## loss of H⁻ from H₃PO₃ on gas-phase electron attachment to leave neutral HOPHO₂, parent molecule: phosphonic acid
PBE0-D3(BJ)//ωB97X-D3(BJ) results
remark: not checked against measurements
thermochemical threshold energy at 0 K: 4.06 eV

## gas-phase dissociative ionization e⁻ + BMe2(OCH2CF3) → BMe(OCH2CF3) + CH3⁺ + 2 e⁻
B2GP-PLYP-D3(BJ)//ωB97X-D3(BJ) results
remark: not checked against measurements
thermochemical threshold energy at 0 K: 14.10 eV

## gas-phase ion-pair formation e⁻ + SiHMeCl2 → SiMeCl2⁺ + H⁻ + e⁻
r²SCAN-D4//ωB97X-D3(BJ) results
remark: not checked against measurements
thermochemical threshold energy at 0 K: 10.39 eV

## the gas-phase dissociative electron attachment e⁻ + PtF4 → PtF3 + F⁻
CCSD(T)//ωB97X-D3(BJ) results
remark: not checked against measurements
thermochemical threshold energy at 0 K: -0.41 eV